Simulation summary

Within r2SCAN+rVV10, POF3 (P-3m1) is found to have a net magnetic moment μ of 0.0 μB per atom.